formula	space group	functional	result
ZrZn2Ga3	Cmmm, orthorhombic	r2SCAN meta-GGA	bulk elastic modulus 101 GPa
ZnAl2Br8	C2/m, monoclinic	r2SCAN with spin–orbit coupling	band gap Eg including spin-orbit coupling (r2SCAN) 3.84 eV
TiCo5Ga4	P4/mmm, tetragonal	r2SCAN meta-GGA	4p orbital population per Ga atom (occupied states) 2.4; mean energy of the filled gallium 4p states measured from the Fermi level -4.53 eV
Mn2FeRh	I-4m2, tetragonal	r2SCAN meta-GGA	minimum Mn–Fe interatomic distance 2.66 angstrom; nearest-neighbour spacing d(Mn–Mn) 2.66 angstrom; minimum Mn–Rh interatomic distance 2.66 angstrom